Q: What does PBEsol ΔSCF on r2SCAN+rVV10 geometries give for an N atom (bonded to 2 H and C) of gaseous tert-butylamine (tBuNH2) (isolated molecule)?
A: The EB(N 1s) (E_vac = 0, calibrated to one experimental line) is 404.58 eV and the N 1s chemical shift referenced to the nitrogen atom bonded to 3 H in the free NH3 molecule is -0.94 eV.

Task: estimate the r2SCAN+rVV10 result for a slab model of the orthorhombic Pca21 Hf0.5Zr0.5O2 (100) surface (free-standing, 2 cation layers) (in-plane cell relaxed, areas from the as-cut cell, no adsorbates, polar axis along [001], Hf and Zr on alternating planes, faces identified by the as-cut polarization) (remark: not checked against measurements; the film left that phase as it relaxed, and what it became depends on the search).
Answer: effective coordination number (ECoN) of cation layer 1 from the positive polar face 4.9 and effective coordination number (ECoN) of cation layer 2 from the positive polar face 4.9

Q: What does r2SCAN+rVV10 give for the reaction O-H* + AlMe2(OiPr) → O-AlMe(OiPr)* + CH4 (AlMe2(OiPr) = isopropoxodimethylaluminium) on amorphous HfO2 with 6.7 OH per nm² (1.19 nm² cell) (remark: one patch of a glass that a learned potential made)?
A: The H–C separation at the saddle point for the bond that forms is 1.32 Å, the Al–O separation at the saddle point for the bond that forms is 1.80 Å, the O–H separation at the saddle point for the bond that breaks is 1.35 Å, the Al–C separation at the saddle point for the bond that breaks is 2.13 Å and the lower bound for the imaginary normal-mode frequency of the first-order saddle point is 985 cm^-1.

Task: estimate the r²SCAN result for an O atom (bonded to 3 Ga; 2.35 Å from the defect) at interstitial H (charge -1; as H on metal; nearest metals Ga at 1.5 Å, Ga at 2.5 Å, Zn at 2.8 Å, Ga at 3.3 Å and Ga at 3.4 Å) in amorphous InGaZnO4 of low density (5.53 g/cm³) (remark: such values missed their lab check; a learned potential made the glass; usually not the lowest form at this charge; includes a lasting rearrangement of the glass).
Answer: NQCC C_Q for ¹⁷O 6.33 MHz and asymmetry parameter of the nuclear quadrupole interaction 0.27

Q: What does RPBE//r2SCAN+rVV10 give for the reaction Al* + 3 F* + 3 Sn(acac)2(g) → Al vacancy + Al(acac)3(g) + 3 SnF(acac)(g) at a top Al atom (originally bonded to 5 F) on amorphous AlF3 (1.39 nm² cell) (remark: r2SCAN+rVV10 missed its lab check on which materials etch; one site of one small amorphous model)?
A: The overall reaction energy per atom removed is 0.52 eV.

Task: estimate the GGA-PBEsol result for the band of the antisymmetric deformation of SiH3 bonded to O (2 modes per cell) at the reacting site after the step Hf-O-H* + SiH3(NiPr2) → Hf-O-SiH3* + HNiPr2 (earlier: HfCl4 binds at O-H and loses Cl as HCl, then H2O replaces the grafted group's Cl with OH, releasing HCl (three times)) on α-cristobalite SiO2(101) with 4.9 single silanols per nm² (1.6 nm² cell) (remark: such values missed their lab check in r2SCAN+rVV10; the product may have lower forms).
Answer: intensity-weighted band centre (harmonic) 908 cm^-1

Task: estimate the scalar-relativistic LDA result for the Al + V system (two neutral atoms in free space) (lowest-lying state found, central collision (b = 0), energy in the centre-of-mass frame) (remark: not checked against measurements).
Answer: apsis of the collision at 1000 eV 0.4291 Å and apsis of the collision at 3000 eV 0.2782 Å

Task: estimate the LAK on r2SCAN geometries result for an O atom (bonded to 1 In and 3 Zn; 3.85 Å from the defect) at an O vacancy holding two H (charge +2; as one H on metal and a hydroxyl; the missing O was bonded to 2 In and 2 Zn; nearest metals Zn at 2.0 Å, In at 2.1 Å, In at 2.6 Å, Zn at 3.0 Å and Zn at 3.0 Å) in a-InZnO (In:Zn = 1:2) (remark: such values missed their lab check; a learned potential made the glass).
Answer: NQCC C_Q for ¹⁷O 2.95 MHz

Q: What does r2SCAN+rVV10 give for the Ir(111) surface carrying 3.9 adsorbed nitrogen atoms per nm², with no termination before adsorption (0.76 nm^2 surface supercell) (remark: from a provisional projection)?
A: The mean N-Ir ICOHP (added N bonded to 3 Ir, in an hcp hollow) is -5.09 eV and the mean N-Ir bond order ICOBI (added N bonded to 3 Ir, in an hcp hollow) is 0.72.

Task: estimate the GGA-PBEsol result for Sn on Rh's site next to a vacancy of Rh in Rh (Fm-3m) (in the lowest form on its migration path) (remark: this method missed its lab check).
Answer: algebraically smallest eigenvalue of Pij, the elastic dipole tensor (positive if the crystal expands) -1.0 eV, intermediate eigenvalue of the elastic dipole tensor (positive for lattice expansion) 1.6 eV and highest principal component of the elastic dipole tensor, P_max (positive for expansion of the host) 2.4 eV

Task: estimate the HSE result for a silicon–carbon divacancy in 3C-SiC (F-43m) (3C polytype, charge -1, spin 1/2, about Cs symmetry, nucleus: Si with 4 C at 1.88 to 1.89 Å, 4.62 Å from the atom with the most spin) (remark: the isotropic part lacks core polarization).
Answer: eigenvalue of A(²⁹Si) closest to zero -3.93 MHz, intermediate-magnitude principal value of the ²⁹Si hyperfine tensor -4.08 MHz and ²⁹Si HF tensor principal value Aii (largest in magnitude) -6.74 MHz

Task: estimate the HSE result for a gold interstitial defect in Si (net spin moment: 0 μB for charge +1, 1 μB for charge 0) (remark: one charge is never the lowest (negative U); one vibration describes it poorly; from an extrapolated curve; such barriers missed their lab check, and real ones can be far lower).
Answer: electron capture barrier Eb (classical, CCD, initial charge state q = +1) 0.00 eV and Marcus barrier height for electron trapping at the defect with charge +1 0.00 eV

Q: What does r²SCAN give for a phosphorus interstitial defect in ferroelectric LiNbO3 (R3c) (remark: this charge state isn't settled)?
A: The distance between P and its nearest neighbor O in the +5 charge state is 1.53 Å, the distance between P and its nearest neighbor O in the +3 charge state is 1.56 Å, the distance between P and its nearest neighbor O in the +2 charge state is 1.56 Å and the distance between P and its nearest neighbor O in the -1 charge state is 1.83 Å.

Task: estimate the r2SCAN+rVV10 result for tetragonal (P42/nmc) HfO2 with Cd on 3.12% of the cation sites and compensating vacancies on 1.56% of the O sites (stress-free, one quasi-random Hf31CdO63 cell) (remark: this method missed its lab check; the cell is held, and may deform if free; linear only in small fields; functionals disagree widely).
Answer: average clamped static dielectric constant 250.3, ε_min^S (static, smallest principal value) 19.3, middle eigenvalue of the static dielectric tensor at fixed strain 72.8 and largest principal static dielectric constant at fixed strain 658.9

Q: What does harmonic transition-state theory on rev-vdW-DF2 give for the reaction AlH(acac)* → Al(acac)* + H* on Ni(111) (acac: acetylacetonate) (remark: this method missed its lab check on barriers)?
A: The log10 of the site-normalized backward rate constant in s⁻¹ at unit coverages, 300 °C is 11.5.

Q: What does r2SCAN-D4//PBE0-D3(BJ) give for the gas-phase reaction BH2(OtBu) → BH + tBuOH (remark: not checked against measurements; the program warned about an electronic state)?
A: The ΔH_298K for the reaction is 514.9 kJ mol⁻¹.

Q: What does HSE06 ΔSCF on r2SCAN+rVV10 geometries give for a surface O atom (bonded to H and 2 Al; donating an H bond to O; 2.5 Å below the adsorbate-free surface's top heavy atom) beside intact adsorbed SiH2I2 on amorphous Al2O3 bearing 7.2 OH groups per square nanometer (areal coverage of 0.90 per square nanometer) (remark: its lab check passed, but had no case like this; one small patch, and a learned potential made the glass; the surface is metastable, as it has a lower form; partly dissociated, with a bond stretched by over 18%; a bond of the surface opens)?
A: The O 1s BE (vs. E_vac of the adsorbate-free surface, one-point calibration to experiment) is 537.93 eV and the O 1s CLS relative to the substrate component is 1.94 eV.

Task: estimate the RPBE result for Co(0001)-supported Mo4 cluster (most stable flat-lying geometry).
Answer: minimum Mo-Mo interatomic distance in the cluster 2.39 Å, closest contact with a surface Co atom 2.46 Å, overall charge state of the cluster from Bader charge analysis 0.70 e, cluster net spin magnetic moment from Hirshfeld analysis 0.3 Bohr magnetons and cluster/support interaction energy with the isolated cluster kept at its adsorbed geometry (positive for attraction) 8.56 eV

Q: What does r2SCAN ΔSCF on r2SCAN+rVV10 geometries give for a Cl atom (bonded to 3 Mo of the surface) of reacted BCl3 (split into BCl2 (on Mo and O) and Cl (on Mo)) on Mo(110)-(2×1) with 0.5 ML of O in threefold hollow sites (areal coverage of 0.89 per square nanometer) (remark: its lab check passed, but had no case like this; other products may be lower)?
A: The Cl 2p3/2 core-level binding energy relative to EF (calibrated against one experimental peak) is 198.92 eV.

Task: estimate the rev-vdW-DF2 result for one tungsten atom incorporated on the ruthenium sublattice of RuAl at 2.1 Å below the Al/Ru-terminated (110) face.
Answer: perpendicular height of tungsten measured from the outermost atoms of the clean surface -1.75 Å, W displacement from the ideal lattice site 0.36 Å, d_min(W–Ru) 2.43 Å, d_min(W–Al) 2.73 Å, AIM atomic charge q_W -0.08 e and largest atomic displacement in the host lattice 0.47 Å

Task: estimate the r²SCAN result for slip by 1/2[1-10] on (111) in C (Fd-3m) (in the shuffle set, with 2×10²⁰ free holes per cm³) (remark: not checked against measurements).
Answer: γus (normal relaxation only) 9080 mJ/m², normalised shear displacement at the peak of the γ-line, out-of-plane relaxation only 0.5 and maximum restoring stress, relaxation along the plane normal only 134.12 GPa

Q: What does GGA-PBEsol give for t-Hf0.5Zr0.5O2:Ba (P42/nmc) with 3.12% Ba on the cation sublattice and 1.56% charge-compensating V_O on the O sublattice (epitaxially strained to the (111) plane of the polar phase at -3% biaxial strain, in its own lowest-energy orientation, single Zr16Hf15BaO63 SQS) (remark: the same calculation in r2SCAN+rVV10 missed its lab check; the tetragonal cell is distorted, and is tetragonal only on average)?
A: The average clamped static dielectric constant is 29.9, the static permittivity normal to the film at fixed strain, with its fourfold axis at about 55° to the film's normal is 35.5, the ε_min^S (static, smallest principal value) is 18.2, the middle eigenvalue of the static dielectric tensor at fixed strain is 29.6 and the largest principal static dielectric constant at fixed strain is 42.0.

Task: estimate the r²SCAN result for Ti at the Σ5 (310)[001] symmetric tilt grain boundary in fcc Al (substituting for Al, 3.96 solute atoms per nm²) (remark: the solute's site lies off the boundary plane; the solute changed the boundary's structure).
Answer: shortest Ti-Al contact 2.76 Å and GB expansion along the plane normal, referenced to the clean GB 0.12 Å

Q: What does ωB97M-V//ωB97X-D3(BJ) give for the dissociation of gaseous RuCl(CO)4⁻ into RuCl(CO)3⁻ and CO (remark: not checked against measurements)?
A: The 0 K dissociation energy is 0.97 eV.